Computed values

According to PBE+D3(BJ), Al substituting for Pb (site 2 of 2) in Pb2SnI6 (space group P3m1) (1 in 8) (remark: doubtful) has a net spin magnetization integrated over the cell of 1 μB and a highest spin moment of any atom of 0.221 μB.